{"compound": "an isolated pair of neutral Zn and Ir atoms", "system": "lowest electronic state found, head-on collision, by centre-of-mass energy", "method": "scalar-relativistic MP2", "remark": "not checked against measurements; lacks spin-orbit coupling, which matters here; less sure, as one determinant describes the pair poorly", "apsis of the collision at 1 eV [angstrom]": 1.909, "apsis of the collision at 3 eV [angstrom]": 1.768, "apsis of the collision at 10 eV [angstrom]": 1.591, "apsis of the collision at 30 eV [angstrom]": 1.370}
{"compound": "isolated neutral H–F atom pair", "system": "lowest state identified, atoms colliding head-on, vs. initial relative kinetic energy", "method": "scalar-relativistic LDA", "remark": "not checked against measurements", "apsis of the collision at 1 eV [angstrom]": 0.599, "apsis of the collision at 3 eV [angstrom]": 0.574, "apsis of the collision at 10 eV [angstrom]": 0.515, "apsis of the collision at 30 eV [angstrom]": 0.4216, "apsis of the collision at 100 eV [angstrom]": 0.2938, "apsis of the collision at 300 eV [angstrom]": 0.1782}
{"compound": "P + P system (two neutral atoms in free space)", "system": "lowest state identified, atoms colliding head-on, vs. initial relative kinetic energy", "method": "scalar-relativistic CCSD(T)", "remark": "not checked against measurements", "apsis of the collision at 1 eV [angstrom]": 1.491, "apsis of the collision at 3 eV [angstrom]": 1.445, "apsis of the collision at 10 eV [angstrom]": 1.333, "apsis of the collision at 30 eV [angstrom]": 1.158, "apsis of the collision at 100 eV [angstrom]": 0.879, "apsis of the collision at 300 eV [angstrom]": 0.626}
{"compound": "isolated neutral He–Ta atom pair", "system": "lowest state identified, atoms colliding head-on, vs. initial relative kinetic energy", "method": "scalar-relativistic PBE0", "remark": "not checked against measurements; lacks spin-orbit coupling, which matters here", "apsis of the collision at 1 eV [angstrom]": 1.678, "apsis of the collision at 3 eV [angstrom]": 1.417, "apsis of the collision at 10 eV [angstrom]": 1.162, "apsis of the collision at 30 eV [angstrom]": 0.922, "apsis of the collision at 100 eV [angstrom]": 0.665}
{"compound": "an isolated pair of neutral Ne and Os atoms", "system": "lowest electronic state found, head-on collision, by centre-of-mass energy", "method": "scalar-relativistic r2SCAN", "remark": "not checked against measurements", "apsis of the collision at 300 eV [angstrom]": 0.725, "apsis of the collision at 1000 eV [angstrom]": 0.517, "apsis of the collision at 3000 eV [angstrom]": 0.3542}
{"compound": "an isolated pair of neutral Ru and Pb atoms", "system": "lowest electronic state found, head-on collision, by centre-of-mass energy", "method": "scalar-relativistic MP2", "remark": "not checked against measurements; lacks spin-orbit coupling, which matters here", "apsis of the collision at 100 eV [angstrom]": 1.254}
{"compound": "isolated neutral C–O atom pair", "system": "lowest state identified, atoms colliding head-on, vs. initial relative kinetic energy", "method": "scalar-relativistic CCSD(T)", "remark": "not checked against measurements", "apsis of the collision at 1 eV [angstrom]": 0.827, "apsis of the collision at 3 eV [angstrom]": 0.811, "apsis of the collision at 10 eV [angstrom]": 0.764, "apsis of the collision at 30 eV [angstrom]": 0.681, "apsis of the collision at 100 eV [angstrom]": 0.543, "apsis of the collision at 300 eV [angstrom]": 0.3827}
{"compound": "isolated neutral N–Fe atom pair", "system": "lowest state identified, atoms colliding head-on, vs. initial relative kinetic energy", "method": "scalar-relativistic r2SCAN", "remark": "not checked against measurements", "apsis of the collision at 1 eV [angstrom]": 1.216, "apsis of the collision at 3 eV [angstrom]": 1.162, "apsis of the collision at 10 eV [angstrom]": 1.045, "apsis of the collision at 30 eV [angstrom]": 0.890, "apsis of the collision at 100 eV [angstrom]": 0.701, "apsis of the collision at 300 eV [angstrom]": 0.537}
{"compound": "isolated neutral I–Cs atom pair", "system": "lowest state identified, atoms colliding head-on, vs. initial relative kinetic energy", "method": "scalar-relativistic LDA", "remark": "not checked against measurements", "apsis of the collision at 1000 eV [angstrom]": 0.751, "apsis of the collision at 3000 eV [angstrom]": 0.538}
{"compound": "an isolated pair of neutral He and In atoms", "system": "lowest electronic state found, head-on collision, by centre-of-mass energy", "method": "scalar-relativistic PBE0", "remark": "not checked against measurements", "apsis of the collision at 1000 eV [angstrom]": 0.2808, "apsis of the collision at 3000 eV [angstrom]": 0.1587}
{"compound": "isolated neutral Cr–Se atom pair", "system": "lowest state identified, atoms colliding head-on, vs. initial relative kinetic energy", "method": "scalar-relativistic r2SCAN", "remark": "not checked against measurements", "apsis of the collision at 1000 eV [angstrom]": 0.547, "apsis of the collision at 3000 eV [angstrom]": 0.3842}
{"compound": "isolated neutral Y–Sb atom pair", "system": "lowest state identified, atoms colliding head-on, vs. initial relative kinetic energy", "method": "scalar-relativistic PBE0", "remark": "not checked against measurements", "apsis of the collision at 1 eV [angstrom]": 2.105, "apsis of the collision at 3 eV [angstrom]": 2.011, "apsis of the collision at 10 eV [angstrom]": 1.809, "apsis of the collision at 30 eV [angstrom]": 1.544, "apsis of the collision at 100 eV [angstrom]": 1.228, "apsis of the collision at 300 eV [angstrom]": 0.949}
{"compound": "isolated neutral La–Bi atom pair", "system": "lowest state identified, atoms colliding head-on, vs. initial relative kinetic energy", "method": "scalar-relativistic LDA", "remark": "not checked against measurements", "apsis of the collision at 300 eV [angstrom]": 1.060, "apsis of the collision at 1000 eV [angstrom]": 0.793, "apsis of the collision at 3000 eV [angstrom]": 0.583}
{"compound": "Hg + Hg system (two neutral atoms in free space)", "system": "lowest state identified, atoms colliding head-on, vs. initial relative kinetic energy", "method": "scalar-relativistic PBE0", "remark": "not checked against measurements", "apsis of the collision at 1000 eV [angstrom]": 0.804, "apsis of the collision at 3000 eV [angstrom]": 0.602}
{"compound": "an isolated pair of neutral Sr and Ag atoms", "system": "lowest electronic state found, head-on collision, by centre-of-mass energy", "method": "scalar-relativistic MP2", "remark": "not checked against measurements", "apsis of the collision at 1000 eV [angstrom]": 0.678, "apsis of the collision at 3000 eV [angstrom]": 0.4777}
{"compound": "an isolated pair of neutral Si and Cs atoms", "system": "lowest electronic state found, head-on collision, by centre-of-mass energy", "method": "scalar-relativistic r2SCAN", "remark": "not checked against measurements", "apsis of the collision at 1000 eV [angstrom]": 0.566, "apsis of the collision at 3000 eV [angstrom]": 0.3789}
{"compound": "isolated neutral Al–Cl atom pair", "system": "lowest state identified, atoms colliding head-on, vs. initial relative kinetic energy", "method": "scalar-relativistic MP2", "remark": "not checked against measurements", "apsis of the collision at 1 eV [angstrom]": 1.538, "apsis of the collision at 3 eV [angstrom]": 1.486, "apsis of the collision at 10 eV [angstrom]": 1.362, "apsis of the collision at 30 eV [angstrom]": 1.171, "apsis of the collision at 100 eV [angstrom]": 0.875, "apsis of the collision at 300 eV [angstrom]": 0.622}
{"compound": "isolated neutral Ca–La atom pair", "system": "lowest state identified, atoms colliding head-on, vs. initial relative kinetic energy", "method": "scalar-relativistic ωB97M-V", "remark": "not checked against measurements", "apsis of the collision at 1000 eV [angstrom]": 0.608, "apsis of the collision at 3000 eV [angstrom]": 0.4226}
{"compound": "isolated neutral Ca–Pb atom pair", "system": "lowest state identified, atoms colliding head-on, vs. initial relative kinetic energy", "method": "scalar-relativistic Hartree-Fock", "remark": "not checked against measurements; lacks spin-orbit coupling, which matters here", "apsis of the collision at 1 eV [angstrom]": 2.407, "apsis of the collision at 3 eV [angstrom]": 2.215, "apsis of the collision at 10 eV [angstrom]": 1.880, "apsis of the collision at 30 eV [angstrom]": 1.535, "apsis of the collision at 100 eV [angstrom]": 1.184}
{"compound": "isolated neutral Ar–Re atom pair", "system": "lowest state identified, atoms colliding head-on, vs. initial relative kinetic energy", "method": "scalar-relativistic LDA", "remark": "not checked against measurements", "apsis of the collision at 300 eV [angstrom]": 0.836, "apsis of the collision at 1000 eV [angstrom]": 0.600, "apsis of the collision at 3000 eV [angstrom]": 0.4253}
{"compound": "isolated neutral Li–N atom pair", "system": "lowest state identified, atoms colliding head-on, vs. initial relative kinetic energy", "method": "scalar-relativistic ωB97M-V", "remark": "not checked against measurements", "apsis of the collision at 1 eV [angstrom]": 1.249, "apsis of the collision at 3 eV [angstrom]": 1.145, "apsis of the collision at 10 eV [angstrom]": 0.898, "apsis of the collision at 30 eV [angstrom]": 0.634, "apsis of the collision at 100 eV [angstrom]": 0.4205, "apsis of the collision at 300 eV [angstrom]": 0.2741}
{"compound": "isolated neutral Mn–Se atom pair", "system": "lowest state identified, atoms colliding head-on, vs. initial relative kinetic energy", "method": "scalar-relativistic PBE0", "remark": "not checked against measurements", "apsis of the collision at 1 eV [angstrom]": 1.714, "apsis of the collision at 3 eV [angstrom]": 1.641, "apsis of the collision at 10 eV [angstrom]": 1.484, "apsis of the collision at 30 eV [angstrom]": 1.274, "apsis of the collision at 100 eV [angstrom]": 1.015, "apsis of the collision at 300 eV [angstrom]": 0.788}
{"compound": "isolated neutral F–Ta atom pair", "system": "lowest state identified, atoms colliding head-on, vs. initial relative kinetic energy", "method": "scalar-relativistic ωB97M-V", "remark": "not checked against measurements", "apsis of the collision at 300 eV [angstrom]": 0.692, "apsis of the collision at 1000 eV [angstrom]": 0.4923, "apsis of the collision at 3000 eV [angstrom]": 0.3367}
{"compound": "isolated neutral Cu–Re atom pair", "system": "lowest state identified, atoms colliding head-on, vs. initial relative kinetic energy", "method": "scalar-relativistic Hartree-Fock", "remark": "not checked against measurements; lacks spin-orbit coupling, which matters here", "apsis of the collision at 1 eV [angstrom]": 2.200, "apsis of the collision at 3 eV [angstrom]": 1.958, "apsis of the collision at 10 eV [angstrom]": 1.652, "apsis of the collision at 30 eV [angstrom]": 1.377, "apsis of the collision at 100 eV [angstrom]": 1.090}
{"compound": "isolated neutral V–Cr atom pair", "system": "lowest state identified, atoms colliding head-on, vs. initial relative kinetic energy", "method": "scalar-relativistic LDA", "remark": "not checked against measurements", "apsis of the collision at 1000 eV [angstrom]": 0.503, "apsis of the collision at 3000 eV [angstrom]": 0.3373}
{"compound": "isolated neutral Mn–Ge atom pair", "system": "lowest state identified, atoms colliding head-on, vs. initial relative kinetic energy", "method": "scalar-relativistic r2SCAN", "remark": "not checked against measurements", "apsis of the collision at 1 eV [angstrom]": 1.758, "apsis of the collision at 3 eV [angstrom]": 1.663, "apsis of the collision at 10 eV [angstrom]": 1.481, "apsis of the collision at 30 eV [angstrom]": 1.256, "apsis of the collision at 100 eV [angstrom]": 0.997, "apsis of the collision at 300 eV [angstrom]": 0.767}
{"compound": "isolated neutral He–Os atom pair", "system": "lowest state identified, atoms colliding head-on, vs. initial relative kinetic energy", "method": "scalar-relativistic ωB97M-V", "remark": "not checked against measurements", "apsis of the collision at 300 eV [angstrom]": 0.4739, "apsis of the collision at 1000 eV [angstrom]": 0.3002, "apsis of the collision at 3000 eV [angstrom]": 0.1842}
{"compound": "isolated neutral Na–Sc atom pair", "system": "lowest state identified, atoms colliding head-on, vs. initial relative kinetic energy", "method": "scalar-relativistic r2SCAN", "remark": "not checked against measurements", "apsis of the collision at 1000 eV [angstrom]": 0.4087, "apsis of the collision at 3000 eV [angstrom]": 0.2503}
{"compound": "an isolated pair of neutral N and Ni atoms", "system": "lowest electronic state found, head-on collision, by centre-of-mass energy", "method": "scalar-relativistic LDA", "remark": "not checked against measurements", "apsis of the collision at 1 eV [angstrom]": 1.196, "apsis of the collision at 3 eV [angstrom]": 1.154, "apsis of the collision at 10 eV [angstrom]": 1.054, "apsis of the collision at 30 eV [angstrom]": 0.904, "apsis of the collision at 100 eV [angstrom]": 0.705, "apsis of the collision at 300 eV [angstrom]": 0.536}
{"compound": "isolated neutral Ga–Sr atom pair", "system": "lowest state identified, atoms colliding head-on, vs. initial relative kinetic energy", "method": "scalar-relativistic LDA", "remark": "not checked against measurements", "apsis of the collision at 1 eV [angstrom]": 2.202, "apsis of the collision at 3 eV [angstrom]": 1.998, "apsis of the collision at 10 eV [angstrom]": 1.684, "apsis of the collision at 30 eV [angstrom]": 1.382, "apsis of the collision at 100 eV [angstrom]": 1.075, "apsis of the collision at 300 eV [angstrom]": 0.825}
{"compound": "isolated neutral Mn–Ag atom pair", "system": "lowest state identified, atoms colliding head-on, vs. initial relative kinetic energy", "method": "scalar-relativistic MP2", "remark": "not checked against measurements", "apsis of the collision at 1000 eV [angstrom]": 0.604, "apsis of the collision at 3000 eV [angstrom]": 0.4258}
{"compound": "an isolated pair of neutral V and Cd atoms", "system": "lowest electronic state found, head-on collision, by centre-of-mass energy", "method": "scalar-relativistic LDA", "remark": "not checked against measurements", "apsis of the collision at 1 eV [angstrom]": 2.056, "apsis of the collision at 3 eV [angstrom]": 1.883, "apsis of the collision at 10 eV [angstrom]": 1.625, "apsis of the collision at 30 eV [angstrom]": 1.364, "apsis of the collision at 100 eV [angstrom]": 1.073, "apsis of the collision at 300 eV [angstrom]": 0.825}